DFT results

## lanthanum aluminum gallium oxide (La4Al3GaO12) (P-1)
HSE results
remark: without LO-TO splitting
highest-frequency Γ mode without LO–TO splitting: 763 1/cm